DFT results

## clean Pt(111) surface, one impact of a neutral 6.8 eV Xe atom, 30° off normal, 0 K slab, initial line of flight 1.75 and 1.50 Å from two Pt atoms of the top layer, depth z positive into the slab from the outermost host atom
r²SCAN molecular dynamics results
remark: one trajectory, not a mean
depth of the projectile at t = 1.3 fs: -4.41 Å
depth of the projectile at t = 24 fs: -3.78 Å
depth of the projectile at t = 44.4 fs: -3.21 Å
depth of the projectile at t = 64.9 fs: -2.65 Å
depth of the projectile at t = 86.4 fs: -2.11 Å
depth of the projectile at t = 96.3 fs: -1.92 Å